Simulation summary

When Ag6AuGa (P4/mmm, no. 123) is calculated with r²SCAN, the average net Bader charge per Ag atom is 0.02 e, the average net Bader charge per Au atom is -0.38 e and the average net Bader charge per Ga atom is 0.27 e.